Calculated properties

According to LDA, ZrTiSe₂Te₂ (P3m1, trigonal) has a DOS near E_F (about ±0.4 eV) of 0.412 states/eV per atom. According to r²SCAN+SOC, Y on the Nb site in Cr3Si-type Nb₃Al (1 in every 24 substituted) has a DOS near E_F (about ±0.4 eV) of 1.102 states/eV per atom. At the r²SCAN+D3(BJ) level, Li2IrI5Br (Cm) (remark: doubtful: the cells may be in different spin or electronic states, so their differences needn't come from the stated change) shows a DOS near E_F (about ±0.4 eV) of 0.635 states/eV per atom and an alloy formation enthalpy from the P3̄1m parent compounds Li₂IrBr₆ and Li₂IrI₆ of -0.162 meV/atom. At the PBEsol level, a neutral Ga antisite on the Sb site in Au₇GaSn₂Sb₂ (I4/mmm, tetragonal) (supercell size: 24 atoms) shows a DOS near E_F (about ±0.4 eV) of 0.432 states/eV per atom. According to r2SCAN, a neutral vacant Zr site in Hf₂ZrAl (P4/mmm, tetragonal) (supercell size: 32 atoms) has a DOS near E_F (about ±0.4 eV) of 0.810 states/eV per atom. According to MS0, MgPt₆Sn (P4/mmm, tetragonal) has a DOS near E_F (about ±0.4 eV) of 0.572 states/eV per atom. According to r²SCAN+D3(BJ), Ru on the Ir site in Ba₂IrGaN (P4/mmm, tetragonal) (1 in every 6 substituted) has a DOS near E_F (about ±0.4 eV) of 0.572 states/eV per atom. According to PBEsol, InGa₂Sn (P4/nmm, tetragonal) (remark: doubtful) has a DOS near E_F (about ±0.4 eV) of 0.512 states/eV per atom. According to PBEsol, Zn on the Ga site in Zr₂PdNiCu₂Ga₂ (P4̄m2, tetragonal) (1 in every 8 substituted) has a DOS near E_F (about ±0.4 eV) of 0.460 states/eV per atom. According to r2SCAN, Pd on the Ge site in D019 Fe₃Ge (P6₃/mmc, hexagonal) (1 in every 6 substituted) has a DOS near E_F (about ±0.4 eV) of 0.666 states/eV per atom, a spin polarization P close to the Fermi level of -42.42 %, a net spin magnetisation per cell of 46.9 μ_B and a largest local magnetic moment (spin contribution) of 2.716 μ_B. At the HSE06+D3(BJ) level, Sb substituting for Se (site 4 of 4) in SnPtSe4 (P-3m1) (1 in 24) shows a DOS near E_F (about ±0.4 eV) of 0.185 states/eV per atom. According to PBEsol, Ge on the Sn site in Sc₅Sn₃ (P6₃/mcm, hexagonal) (8.33% Ge doping) has a DOS near E_F (about ±0.4 eV) of 0.761 states/eV per atom. At the OFR2 level, Ni₂H (P3̄m1, trigonal) shows a DOS near E_F (about ±0.4 eV) of 1.384 states/eV per atom, a spin polarization P close to the Fermi level of -20.62 % and a largest local magnetic moment (spin contribution) of 0.166 μ_B. At the HSE06 level, a neutral vacant N site (site 3 of 3) in ZrNb₅N₆ (P6̄m2, hexagonal) (supercell size: 48 atoms) shows a DOS near E_F (about ±0.4 eV) of 0.230 states/eV per atom. According to HISS, Hf₅Ga₂Sb (Fmmm, orthorhombic) has a DOS near E_F (about ±0.4 eV) of 0.749 states/eV per atom. At the PBEsol level, Ge on the Al site (8-fold site) in MnIr₂Al₃ (P4/mmm, tetragonal) (1 in every 12 substituted) (remark: doubtful: it relaxed to a cell whose proportions differ from the given one's by over 8%) shows a DOS near E_F (about ±0.4 eV) of 0.430 states/eV per atom, a spin polarization P close to the Fermi level of -61.40 %, a net spin magnetisation per cell of 5.333 μ_B and a largest local magnetic moment (spin contribution) of 1.408 μ_B. At the vdW-DF3-opt1 level, BaAu₂SnSb (I4̄m2, tetragonal) shows a DOS near E_F (about ±0.4 eV) of 0.408 states/eV per atom. At the LDA level, PtPdNi₂SiGe₃ (Pm, monoclinic) shows a DOS near E_F (about ±0.4 eV) of 0.323 states/eV per atom. According to HSE06, a neutral Sc vacancy in ScNi2Au (P4/mmm) (32-atom cell) has a DOS near E_F (about ±0.4 eV) of 0.247 states/eV per atom. According to HSEsol+SOC, V2GaC (P63/mmc) has a DOS near E_F (about ±0.4 eV) of 0.411 states/eV per atom. At the BEEF-vdW level, Sr₃Ca₄Zn (P4/mmm, tetragonal) shows a DOS near E_F (about ±0.4 eV) of 1.210 states/eV per atom. At the HSE06 level, P on the Ge site (site 3 of 7) in Ge₇C (Pm, monoclinic) (1 in every 28 substituted) shows a DOS near E_F (about ±0.4 eV) of 0.093 states/eV per atom. According to r²SCAN+SOC, Li substituting for Mg (12-fold site) in Mg2Rh (P-62m) (1 in 18) has a DOS near E_F (about ±0.4 eV) of 0.339 states/eV per atom. According to vdW-DF, a neutral vacant Ir site (next to 4 Ir and 6 Zn) in SrIr₅Zn₇ (C2, monoclinic) (supercell size: 26 atoms) has a DOS near E_F (about ±0.4 eV) of 0.524 states/eV per atom.